Within r2SCAN+rVV10, AsH3 on a (2×1)-O overlayer at threefold hollows on Mo(110), θ_O = 1/2 ML (molecular adsorption, coverage 0.89 nm⁻²) (remark: not checked against measurements; at best metastable, as a reacted form is lower in r2SCAN+rVV10) is found to have an adsorption energy, negative when adsorption is favourable of -0.89 eV.
Within r2SCAN+rVV10, MgCp2 adsorbed on bare RuAl(110) (coverage 1.00 per nm², intact) (remark: this method missed its lab check; partly dissociated, with a bond stretched by over 18%; at best metastable, as a reacted form is lower in r2SCAN+rVV10) is found to have an adsorption energy, negative when adsorption is favourable of -1.91 eV.
Within r2SCAN+rVV10, imidazole adsorbed on bare Cu(111) (molecular adsorption, coverage 1.14 nm⁻²) (remark: this method missed its lab check) is found to have an adsorption energy, negative when adsorption is favourable of -1.03 eV.
Within RPBE-D3//r2SCAN+rVV10, AlMe2(OiPr) adsorbed on AlN(0001), with NH2 on three in four of the top Al atoms and NH3 on the rest (coverage 1.00 per nm², intact) (remark: not checked against measurements; the slab has an unscreened polarization field; counts from the monomer, though the vapour can be largely dimers) is found to have an adsorption energy, negative when adsorption is favourable of -1.32 eV.
Within r2SCAN+rVV10, CO on the bare CoSi2(111) surface, terminated by a complete Si-Co-Si trilayer (molecular adsorption, coverage 0.91 nm⁻²) (remark: not checked against measurements) is found to have an adsorption energy, negative when adsorption is favourable of -1.95 eV.
CH3NH2/Ru(10-11) was studied in r2SCAN+rVV10//rev-vdW-DF2 (remark: the same calculation in rev-vdW-DF2 missed its lab check), where its surface binding energy of the adsorbate, Eb (negative if bound) equals -1.56 eV and its formation energy w.r.t. CH4(g) + NH3(g) + H2(g) equals -0.42 eV.
Si(OEt)4 adsorbed on hydroxylated monoclinic ZrO2(-111), with 4.5 bridging OH per nm² (molecular adsorption, coverage 0.75 nm⁻²) was studied in r2SCAN+rVV10 (remark: not checked against measurements; a bond of the surface opens), where its adsorption energy, negative when adsorption is favourable equals -2.55 eV.
atomic chlorine on the bare Cu2O(111) surface (θ = 0.81 nm⁻²) was studied in HSE06-D3//r2SCAN+rVV10 (remark: not checked against measurements; a self-trapped state could be lower; the gap nearly closes, so it's sensitive to the cell and method; distant slab atoms move, so it may depend on the cell's size; the surface is metastable, as it has a lower form), where its adsorption energy, negative when adsorption is favourable equals -3.02 eV and its adsorption energy with respect to 1/2 Cl2(g) equals -1.71 eV.
Mo(NMe2)4 adsorbed on Si(100)-(2×1), with one OH and one H on each dimer, and every OH on the same side of the row (molecular adsorption, coverage 0.85 nm⁻²) was studied in RPBE-D3//r2SCAN+rVV10 (remark: not checked against measurements; the gap nearly closes, so it's sensitive to the cell and method), where its adsorption energy, negative when adsorption is favourable equals -0.81 eV.
Within RPA+rSE@PBEsol//r2SCAN+rVV10, HfCl4 adsorbed on monolayer WSe2 (freestanding) (molecular adsorption, coverage 0.66 nm⁻²) (remark: not checked against measurements) is found to have an adsorption energy, negative when adsorption is favourable of -0.46 eV.
Within HSE06-D3//r2SCAN+rVV10, Cr(acac)3 adsorbed on α-cristobalite SiO2(101) with 4.9 single silanols per nm² (molecular adsorption, coverage 0.61 nm⁻²) (remark: the same calculation in r2SCAN+rVV10 missed its lab check) is found to have an adsorption energy, negative when adsorption is favourable of -1.49 eV.
cyclo[CH2CH2CH2CH2CHCH] adsorbed on Ru/Si-terminated CsCl-type RuSi(110) was studied in RPBE//rev-vdW-DF2 (remark: the same calculation in rev-vdW-DF2 missed its lab check), where its surface binding energy of the adsorbate, Eb (negative if bound) equals 0.31 eV and its formation energy (reference species: CH4(g), H2(g)) equals 6.33 eV.
Within HSE06-D3//r2SCAN+rVV10, HfCp2Cl2 adsorbed on Si0.5Ge0.5(100)-(2×1), with one H on each dimer atom (molecular adsorption, coverage 0.82 nm⁻²) (remark: not checked against measurements; one random arrangement of the alloy) is found to have an adsorption energy, negative when adsorption is favourable of -0.79 eV.
Within RPBE//rev-vdW-DF2, Al(CH2CHCH2)I2 on Al/Ni-terminated NiAl(110) (remark: the same calculation in rev-vdW-DF2 missed its lab check; a bond is so stretched that an adsorbate may be little more than its pieces; some starts fell apart, so it may be short-lived) is found to have a surface binding energy of the adsorbate, Eb (negative if bound) of -0.79 eV and a formation energy ΔEf with respect to solid aluminum and gaseous CH4, HI and H2 of 1.02 eV.
HfCl4 adsorbate on NH2/NH-terminated β-Si3N4(0001) (6.0 NH2 nm⁻², 6.0 NH nm⁻²) (molecular adsorption, coverage 0.67 nm⁻²) was studied in rev-vdW-DF2//r2SCAN+rVV10 (remark: not checked against measurements), where its adsorption energy, negative when adsorption is favourable equals -1.13 eV.
TiCl4 on Pt(111) bearing a (2×2) quarter layer of O at fcc sites (molecular adsorption, coverage 0.94 nm⁻²) was studied in r2SCAN+rVV10 (remark: not checked against measurements; the program warned about an electronic state; a bond of the surface opens), where its adsorption energy, negative when adsorption is favourable equals -2.19 eV.